DFT results

## InCd2AgS4 (space group No. 31)
DFT-HSE06 results
magnetization M: 0.00 μB per atom